Calculated properties

Task: estimate the DD-RSH-CAM result for Cu substituting for Ga in luzonite AlGa3As4 [P-43m, No. 215] (ordered phase of the alloy) (remark: may be too deep; this method missed its lab check on levels).
Answer: full width at half maximum of the emission band at room temperature for electron capture at charge -1 0.22 eV

Q: What does r²SCAN give for Zr substituting for Zn in ZnMgO2 [Pmc21, No. 26] (ordered phase of the alloy)?
A: The Bader charge on Zr for defect charge state q = +2 is 2.55 e.

Q: What does LAK on r2SCAN geometries give for an O atom (bonded to 3 In and 1 Ga; 2.76 Å from the defect) at an O vacancy holding two H (charge 0; as two H on metals; the missing O was bonded to 1 In, 1 Ga and 1 Zn; nearest metals Ga at 1.8 Å, Zn at 1.9 Å, In at 2.2 Å, Ga at 3.2 Å and Ga at 3.5 Å) in amorphous 3:2:1 indium-gallium-zinc oxide (remark: such values missed their lab check; a learned potential made the glass)?
A: The oxygen-17 quadrupolar coupling C_Q is 1.93 MHz.

Task: estimate the DD-r2SCAN result for Ni substituting for Hf in zircon-type hafnium orthosilicate (total spin moment of 3 μB in the +1 charge state and 2 μB in the 0 charge state) (remark: such barriers missed their lab check, and real ones can be far lower).
Answer: classical hole trapping barrier from configuration-coordinate potential energy curves, defect charge 0 before capture 0.05 eV and ΔEb for h⁺ capture (Marcus), initial charge state 0 0.04 eV

Task: estimate the LC-ωPBE result for an O vacancy near the SiO2/polar-GaN interfaces (6.1 Å into the amorphous SiO2 from interface 1, the Ga face, (0001), of GaN against SiO2, total charge 0, reaction: Si-Si + a free H atom → Si• + H-Si, or a bridge of H) (remark: one path at one site in one model; not checked against measurements).
Answer: TS energy relative to the neutral site and a gas-phase H atom 0.09 eV and final-state total energy relative to the neutral site and atomic H in vacuum -2.04 eV

Task: estimate the B3LYP-D4/C-PCM result for the third transition state in the aqueous cleavage of the Si-N bond of Si(NHSiH3)2(OH)-NHSiH3 (a cluster model of silicon nitride) by F⁻ with NH4⁺ (3 further explicit waters, etchant at 1 mol/L, its parts already together, associative path; at this point: Si-N breaks).
Answer: Si–N distance to the leaving group 2.615 Å and imaginary frequency magnitude 85 1/cm

Q: What does ωB97M-V/SMD//B3LYP-D4 give for the two-HF pathway for Si–N cleavage of the silicon nitride model cluster Si(OH)2F-NHSiH3 in water (associative alternative to the most favorable pathway found, 1 M etchant as a preformed complex, 3 added explicit waters) (remark: this method missed its lab check; ωB97M-V's Si-N barriers are far below those from measured etch rates)?
A: The free energy of activation ΔG_act (25 °C, max. rise from reactants or any prior minimum) is 44.1 kJ mol⁻¹.

Q: What does r²SCAN give for ZrO2 in the tetragonal P42/nmc phase with 3.12% anion-site C substitution and compensating vacancies on 3.12% of the O sites (Zr32C2O60 supercell, cell shape and volume relaxed to zero stress) (remark: not checked against measurements)?
A: The shortest cell edge in the pseudocubic setting is 5.107 Å, the second-longest pseudocubic lattice parameter is 5.113 Å and the longest pseudocubic lattice parameter is 5.179 Å.

Q: What does HSE06//r2SCAN+rVV10 give for the reaction OH(surface) + 1/2 Br2(g) → Br(surface) + 1/2 O2(g) + 1/2 H2(g) on hydroxylated monoclinic ZrO2(001), with 7.5 bridging OH per nm², after replacing 0.9 OH per nm² by Br (surface unit cell of 1.07 nm²) (remark: not checked against measurements)?
A: The average reaction energy from zero to this coverage is 2.11 eV.

Task: estimate the GGA-PBEsol result for Mg/Zr co-substituted AlN in the layered hexagonal phase, kept flat, with cation-site fractions of 16.7% and 16.7%, respectively (on a wurtzite-phase (0001) template at +2% epitaxial strain, single quasirandom Al32Mg8Zr8N48 supercell) (remark: not checked against measurements).
Answer: total energy difference with respect to the wurtzite-phase film 107.5 meV per formula unit

Task: estimate the ωB97M-V//ωB97X-D3(BJ) result for the gas-phase protolysis Sc(Me-amd)Cp2 + HCOOH → Sc(Me-amd)(HCOO)Cp + CpH (Me-amd: N,N'-dimethylacetamidinate).
Answer: Eckart transmission coefficient for the highest-energy transition state at 100 °C 3.4, Eckart transmission coefficient for the highest-energy transition state at 200 °C 2.1, Eckart transmission coefficient for the highest-energy transition state at 300 °C 1.7 and Eckart transmission coefficient for the highest-energy transition state at 400 °C 1.5

Q: What does ωB97M-V//ωB97X-D3(BJ) give for the gas-phase ligand exchange WH2Cp2 + Al(C2H5)3 → WH(C2H5)Cp2 + AlH(C2H5)2 (remark: not checked against measurements)?
A: The ΔH‡(298 K) relative to separated reactants on the singlet surface is 146.9 kJ mol⁻¹.

Q: What does r2SCAN on HSE06 geometries give for an O vacancy next to La substituting for Al in corundum (aluminum oxide) (charge -1, spin 1/2, about C1 symmetry, nucleus: La with 9 O at 2.21 to 3.03 Å, part of the defect and with the most spin)?
A: The Voronoi spin population of the atom is 0.346 electrons.

Q: What does DD-RSH-CAM give for Na substituting for Zr in HZO (HfZrO4) [P21, No. 4] (ordered phase of the alloy)?
A: The ε(+/−) − Ev is 1.95 eV and the Ec − ε(+/−) is 4.77 eV.

Q: What does BEEF-vdW on rescaled rev-vdW-DF2 geometries give for N absorbed interstitially below the stepped Mo(321) surface (6 N* per cell, areal density 10.8 nm⁻², weakest-binding one moved to its minimum-energy site 2.15–4.3 Å under the surface, other N* staying adsorbed) (remark: the same calculation in rev-vdW-DF2 missed its lab check on pure metals; a whole plane shifted sideways, so it may depend on the slab's size)?
A: The energy relative to adsorbed N is 1.25 eV.

Task: estimate the r2SCAN+rVV10 result for AlMe2(OiPr) adsorbed on α-cristobalite SiO2(101) with 4.9 F per nm² (coverage 0.61 per nm², intact).
Answer: d_min(Al_ads-O_surf) 1.88 Å, d_min(O_ads-Si_surf) 1.72 Å, largest adsorption-induced change in Al-O bond length 0.169 Å, largest adsorption-induced change in C-O bond length 0.072 Å and largest adsorption-induced change in C-H bond length -0.015 Å

Task: estimate the r²SCAN result for GaP:In (F-43m, N_In = 7.7×10²⁰ cm⁻³, 3.12% of Ga sites) (periodic neutral impurities, r2SCAN lattice of the undoped host) (remark: not checked against measurements).
Answer: mean lattice strain Δa/a on cell relaxation 0.263 %, dopant lattice expansion coefficient β = (Δa/a)/N 3.41 Å³ and calculated strain-induced band-gap shift (dopant lattice strain only) 0.013 eV

Q: What does GGA-PBEsol give for perovskite SrZrO3 with 2 Y for Zr and 1 O vacancy in 8 formula units (lowest arrangement found, stress-free, space group Pm, pseudocubic axes a ≤ b ≤ c) (remark: the same calculation in PBEsol on the r2SCAN+rVV10 structure missed its lab check)?
A: The a-axis high-frequency permittivity ε∞ is 4.51, the ε∞ (E ∥ b) is 4.47 and the c-axis electronic dielectric constant is 4.46.

Q: What does rev-vdW-DF2 give for the reaction Al(CH3)2Cl* → Al(CH3)Cl* + CH3* on Al-terminated RuAl(100) precovered with 1.9 chd per nm² (1.61 nm² cell, chd: 1,3-cyclohexadiene) (remark: this method missed its lab check on clean surfaces' barriers)?
A: The activation energy from the adsorbed reactant is 0.97 eV and the transition-state energy referenced to the vapor-phase reactant is -0.86 eV.

Q: What does HSE06+D3(BJ)//r2SCAN+rVV10 give for Bi on 1L 1T-SnS2 (one adsorbed atom) (remark: the same calculation in r2SCAN+rVV10 missed its lab check on metal adatoms; the program warned about an electronic state; may depend on the cell and k-mesh)?
A: The E_ads (vs. isolated atom, negative = bound) is -1.098 eV.

Q: What does TASK on r2SCAN geometries give for Se-substituted GaAlAs2 (P-4m2, 3.12% of As atoms replaced, dopant density 6.8×10²⁰ cm⁻³) (ordered alloy, neutral dopants in a periodic supercell, undoped r2SCAN lattice parameters, without SOC) (remark: the same calculation in HSE06 missed its lab check; the sampled k-points may miss some valleys)?
A: The optical effective mass of the undoped host with the same number of electrons added in a jellium background is 0.337 m₀ and the bare plasma energy of the jellium-doped host at the same electron density is 1.67 eV.

Task: estimate the r2SCAN with HSE06 band edges result for Ni substituting for Dy in cubic dysprosia (at the 8a Wyckoff position with 6 O nearest neighbours, average distance 2.28 Å) (remark: a charge may not be stable; such peaks were too low in GaN; this method missed its lab check on levels).
Answer: PL band maximum ħω_max for radiative capture of a CBM electron in charge state 0 2.43 eV

Task: estimate the r²SCAN result for an extra Ir atom in amorphous Y2Si2O7 (charge -1, Fermi level at mid-gap, mean over cells' lowest sites) (remark: not checked against measurements; a learned potential made the glass; the glass settled further in some cells).
Answer: solution energy referenced to bulk Ir 4.47 eV and solution energy referenced to the isolated Ir atom -2.63 eV

Q: What does r2SCAN+rVV10 give for the removal of one surface atom as NO(g) on initially unpassivated ZrN(100) with oxygen adsorbed to an areal density of 28.6 atoms/nm² (surface unit cell of 0.84 nm²) (remark: not checked against measurements; a rebuilt layer, which a real surface needn't reach; an upper bound; its electronic state is in doubt; the slab may be too thin)?
A: The ΔE_removal at the most favorable site found, with any ligands drawn from the surface is 6.13 eV.

Task: estimate the LC-ωPBE-D3(BJ)/SMD//B3LYP-D4 result for NH3-assisted hydrolysis of the Si–N bond in the silicon oxynitride cluster model Si(OSiH3)(NH2)2-NHSiH3 in aqueous solution (1 M etchant, 3 more waters treated explicitly, associative channel) (remark: this method missed its lab check; in ωB97M-V/SMD it lies below a neighboring minimum, so is no barrier from that side).
Answer: Gibbs energy ΔG of transition state 2 (transfer of hydrogen) relative to the infinitely separated reactants at 25 °C 40.9 kJ mol⁻¹, Gibbs free energy of TS3 (H transfer) relative to the separated reactants at 25 °C 36.5 kJ mol⁻¹ and Gibbs energy of the hydrogen-transfer transition state TS5 referenced to infinitely separated reactants at 25 °C 32.4 kJ mol⁻¹

Q: What does ωB97M-V/SMD//B3LYP-D4 give for Ti–O bond cleavage in Ti(OH)3-OTi(OH)3 (a cluster model of TiO2) by H2O2 in aqueous solution with the reagent's O–O bond left intact (pathway with the entering group first bound to the metal, at 1 M etchant with 3 more explicit waters) (remark: this method missed its lab check; includes the metal's uptake of water; the metal may hold too few waters; forms with a further bridge, which can be much lower, were left out)?
A: The Gibbs free energy of association of the separated reactants into the reactant complex at 25 °C is 2.0 kJ mol⁻¹, the free energy of the Ti–O bond-forming transition state TS1 relative to the isolated reactants at 25 °C is 3.8 kJ mol⁻¹, the Gibbs energy change at 25 °C from the separated reactants to the first intermediate (bond uncleaved, metal bearing a new group other than water) is -0.4 kJ mol⁻¹, the Gibbs energy ΔG of transition state 2 (transfer of hydrogen) relative to the infinitely separated reactants at 25 °C is 6.5 kJ mol⁻¹, the ΔG(IM2) relative to isolated reactants (bond unbroken, new metal-bound group other than H₂O, T = 25 °C) is -17.7 kJ mol⁻¹ and the Gibbs free energy of TS3 (H transfer) relative to the separated reactants at 25 °C is -17.2 kJ mol⁻¹.

Q: What does PBEsol ΔSCF on r2SCAN+rVV10 geometries give for a surface Ir atom (bonded to 9 Ir, and to C of the adsorbate; 0.2 Å above the adsorbate-free surface's top heavy atom) beside the adsorbed product of the step W(CO)6 → W(CO)5* + CO* on pristine Ir(111) (surface concentration Γ = 0.98 nm⁻²) (remark: its lab check passed, but had no case like this; the product may have lower forms)?
A: The Ir 4f7/2 core-level binding energy relative to EF (calibrated against one experimental peak) is 60.99 eV and the Ir 4f7/2 chemical shift referenced to the substrate's own Ir 4f7/2 line is 0.18 eV.

Task: estimate the ωB97M-V//ωB97X-D3(BJ) result for gaseous GaMe3(thf) (name: trimethyl(tetrahydrofuran)gallium) (remark: not checked against measurements; the ion is at best metastable).
Answer: vertical electron detachment energy of the weakly bound anionic fragment complex 0.81 eV

Task: estimate the HSE06-D3(BJ) on r2SCAN+rVV10 geometries result for one N2 molecule on suspended graphene containing a double vacancy whose 4 edge atoms are replaced by N (remark: r2SCAN+rVV10 missed its lab check on the few such cases measured; one such state, which may not be the lowest).
Answer: dissociative chemisorption energy relative to the free gas molecule 5.26 eV

Q: What does r2SCAN with HSE06 band edges give for Se substituting for O in B-niobium(V) oxide (site 8f (2 × Nb, mean bond length 1.94 Å)) (remark: an unsure finite-size correction; a charge may not be stable; the host's gap is unsure)?
A: The ε(6+/5+) − Ev is 2.35 eV and the Ec − ε(6+/5+) is 1.71 eV.

Q: What does rev-vdW-DF2 give for SiH4 adsorbed on Ru(10-15) precovered with 8.9 O per nm² (1.35 nm² cell) (remark: the layer rearranges into a higher form than its reference, and a lower one may exist; it may split as it lands; the search may have missed a lower arrangement of the layer)?
A: The q_Bader(ads) is 0.18 e, the Δφ on adsorption is -0.13 eV and the largest harmonic frequency of the adsorbed species is 2136 1/cm.

Task: estimate the LAK on r2SCAN geometries result for an O atom (bonded to 3 In and 1 Ga; 2.97 Å from the defect) at an O vacancy holding one H (charge -1; as H on metal; the missing O was bonded to 2 In and 2 Ga; nearest metals Ga at 1.8 Å, In at 2.3 Å, In at 2.6 Å, Ga at 3.4 Å and Ga at 3.5 Å) in a-In-Ga-O (cation ratio In:Ga = 3:1) (remark: such values missed their lab check; a learned potential made the glass; the structure isn't a minimum in HSE06; it may ionize in a larger cell; metals trap two of the electrons, and in HSE06 such forms are almost never as stable as charge +1; includes a lasting rearrangement of the glass; the sign means little, as η is near 1).
Answer: oxygen-17 quadrupolar coupling C_Q -2.92 MHz